First-principles data

At the PBEsol (partly with r²SCAN force constants) + T-matrix and Boltzmann transport level, the point defect Au_{Al} in wurtzite aluminum nitride in P63mc, #186 (neutral charge state, spin moment 2 μB, defect density 1×10²⁰ cm⁻³) (remark: the same calculation in r2SCAN missed its lab check; leaves out scattering by the defect's spin or reorientation; rough, as its electronic state depends on the k-points; sensitive to a small gap between the defect's levels) shows a lattice thermal conductivity at 300 K (perpendicular to c) of 75.5 W/(m K) and a lattice thermal conductivity at 300 K (along c) of 88.2 W/(m K).